Computed values

OH-terminated amorphous SiO₂ (4.1 OH nm⁻²), reaction O-H* + MoOF4 → O-MoOF3* + HF at a full inhibitor layer of acetic acid (bound by AcOH + OH* → C2H3O2* + H2O; 3.4 per nm²), 1.45 nm² supercell / ωB97M-V//r2SCAN+rVV10 (remark: not checked against measurements; one patch of a glass that a learned potential made; the slab has a lower form) / transition-state level, with the zero of energy at the separated reactants: 0.81 eV / activation energy from the adsorbed state: 1.90 eV / transition-state energy difference between the inhibited and uninhibited surfaces (inhibited − uninhibited, each at its best site): 1.23 eV / ΔE_rxn (separated reactants → adsorbed products): -0.29 eV / reaction energy to the fully separated products, referenced to the separated reactants: 0.03 eV